Q: What does r2SCAN give for pentlandite Co9S8?
A: The ε″ (interband, 3 eV) is 13 and the ε″ (interband, 5 eV) is 1.7.

Task: estimate the r2SCAN result for tetragonal Sn4PtPd3Ca2 (P-4m2).
Answer: ε″ (interband, 0.5 eV) 49, ε″ (interband, 0.75 eV) 61, ε″ (interband, 1 eV) 34, ε″ (interband, 1.25 eV) 28, ε″ (interband, 1.5 eV) 19 and ε″ (interband, 2 eV) 8.8

Q: What does r2SCAN give for orthorhombic Ti6CO2 (Pnnm)?
A: The ε″ (interband, 0.5 eV) is 55, the ε″ (interband, 0.75 eV) is 33, the ε″ (interband, 1 eV) is 32, the ε″ (interband, 1.25 eV) is 27, the ε″ (interband, 1.5 eV) is 22 and the ε″ (interband, 2 eV) is 18.

Task: estimate the r2SCAN result for orthorhombic Ag4ScY (Cmmm).
Answer: ε″ (interband, 0.5 eV) 18, ε″ (interband, 0.75 eV) 13, ε″ (interband, 1 eV) 15, ε″ (interband, 1.25 eV) 20, ε″ (interband, 1.5 eV) 18 and ε″ (interband, 2 eV) 20

Q: What does r2SCAN give for tetragonal AlIrRh2 (I4/mmm)?
A: The ε″ (interband, 3 eV) is 23 and the ε″ (interband, 5 eV) is 6.3.

Q: What does r2SCAN+U give for trigonal AmNp2O6 (P-3m1)?
A: The ε″ (interband, 3 eV) is 1.1 and the ε″ (interband, 5 eV) is 4.4.

Task: estimate the r2SCAN result for monoclinic GaZn3Mg (P2_1/m).
Answer: ε″ (interband, 3 eV) 13 and ε″ (interband, 5 eV) 2.3

Q: What does r2SCAN give for tetragonal RuSc2Y (P4/mmm)?
A: The ε″ (interband, 3 eV) is 9.9 and the ε″ (interband, 5 eV) is 6.8.

Q: What does r2SCAN give for rhombohedral AlGa4Zn2 (R-3m)?
A: The ε″ (interband, 0.5 eV) is 231, the ε″ (interband, 0.75 eV) is 144, the ε″ (interband, 1 eV) is 79, the ε″ (interband, 1.25 eV) is 49, the ε″ (interband, 1.5 eV) is 32 and the ε″ (interband, 2 eV) is 15.

Q: What does r2SCAN give for tetragonal PtRuLaGe2 (P4/nmm)?
A: The ε″ (interband, 3 eV) is 11 and the ε″ (interband, 5 eV) is 9.2.

Q: What does r2SCAN give for hexagonal In6Au3Ba2 (P-62m)?
A: The ε″ (interband, 3 eV) is 12 and the ε″ (interband, 5 eV) is 4.6.

Q: What does r2SCAN give for orthorhombic AuLaGe3 (Cmcm)?
A: The ε″ (interband, 3 eV) is 16 and the ε″ (interband, 5 eV) is 6.3.